Compound & Space group & Functional & Remark & Mean density of states in a window of roughly ±0.4 eV centred on E$_F$ [states/eV per atom] \\
\hline
SnGe$_2$Sb$_2$Te$_6$ & #160 & r2SCAN+rVV10 & doubtful: the average over energy may be far from the value at the Fermi level itself, and can even change the other way & 0.201 \\